CoMn3Si4 (space group R3) was studied in DFT-r2SCAN, where its theoretical density equals 6.07 g/cc, its energy above the convex hull of competing phases equals 44 meV per atom, its E_coh equals 4.47 eV per atom and its density of states at the Fermi energy equals 0.37 per eV per atom.
Within DFT-r2SCAN, CuMn2Te4 (space group Fd-3m) is found to have a theoretical density of 6.29 g/cc, an energy above the convex hull of competing phases of -9 meV per atom, an E_coh of 3.16 eV per atom and a density of states at the Fermi energy of 0.40 per eV per atom.
Within DFT-r2SCAN, IrSr2Si (space group Pnma) is found to have a theoretical density of 5.91 g/cc, an energy above the convex hull of competing phases of 53 meV per atom and a density of states at the Fermi energy of 0.45 per eV per atom.
Within DFT-r2SCAN, V2Li2Si5O13 (space group P-1) is found to have a theoretical density of 3.17 g/cc, an energy above the convex hull of competing phases of 52 meV per atom and an E_coh of 6.07 eV per atom.
NiAs-type SnPt (space group P63/mmc) was studied in DFT-r2SCAN, where its theoretical density equals 12.82 g/cc, its energy above the convex hull of competing phases equals -84 meV per atom and its density of states at the Fermi energy equals 0.34 per eV per atom. Experiment gives SnPt (P63/mmc) a density of 13.18 g/cm³ (niggliite, nickeline group).
Cu3SbSe4 (space group I-42m) was studied in r²SCAN+rVV10, where its theoretical density equals 5.85 g/cc, its energy above the convex hull of competing phases equals 2 meV per atom, its E_coh equals 3.47 eV per atom and its density of states at the Fermi energy equals 0.23 per eV per atom. In experiments on it, the density is 5.77 g/cm³.
Within DFT-r2SCAN, Mo3NaTe3 (space group P63/m) is found to have a theoretical density of 6.54 g/cc, an energy above the convex hull of competing phases of -59 meV per atom and an E_coh of 4.04 eV per atom.
CuLuSrS3 (space group Cmcm) was studied in DFT-r2SCAN, where its theoretical density equals 5.54 g/cc, its energy above the convex hull of competing phases equals -46 meV per atom and its E_coh equals 5.05 eV per atom.